DFT results

1. Ta$_{3}$NbSe$_{8}$ (R$\bar{3}$m): rVV10 elastic stiffness c33 54.24 GPa, elastic stiffness c44 6.15 GPa, max. Γ phonon freq. (computed cell) 266.8 cm-1, enthalpy of mixing ΔH$_{mix}$ from the R$\bar{3}$m end members TaSe$_{2}$ and NbSe$_{2}$ -1.459 meV/atom, Poisson's ratio (Voigt–Reuss–Hill average) 0.289
2. SrCaPt3Zn (R3m): HSE06 formation energy per atom -0.92 eV atom⁻¹